DFT results

[MACE-MPA-0 (machine-learned potential)] half-Heusler ScPtSb (F-43m): bulk modulus B = 114 GPa
[MACE-MPA-0 (machine-learned potential)] Co₂Ge₆IrMn₃ (Cmmm, no. 65): bulk modulus B = 141 GPa
[GGA-PBEsol] ordered Cd₀.₂Hg₀.₂Zn₀.₆S (R3m, no. 160): bulk modulus B = 69 GPa
[PET-OMat-S (machine-learned potential)] BrCl₂Li₃ (I4/mmm, no. 139): bulk modulus B = 29 GPa
[PET-OMat-S (machine-learned potential)] Al₃CoGa₃NiPt₂ (Pm, no. 6): bulk modulus B = 132 GPa
[GGA-PBEsol] AsO₃Rb (Pm-3m, no. 221): bulk modulus B = 119 GPa
[PET-OMat-S (machine-learned potential)] ScInGaN3 (P3m1): bulk modulus B = 179 GPa
[MACE-MPA-0 (machine-learned potential)] CoGePtSi (Pmc2₁, no. 26): bulk modulus B = 175 GPa
[rigid-ion Morse (force field)] ordered ZnSn₀.₅Ge₀.₅O₃ (C2/m, no. 12): bulk modulus B = 155 GPa
[GGA-PBEsol] hcp Mg (P63/mmc): bulk modulus B = 37 GPa [experiment: bulk modulus = 34.6 GPa (single crystal, from single-crystal elastic constants)]
[LDA] ordered InP₀.₅As₀.₂₅Sb₀.₂₅ (Pmm2, no. 25): bulk modulus B = 60 GPa
[GGA-PBEsol] CSTl₂V (P-6m2, no. 187): bulk modulus B = 80 GPa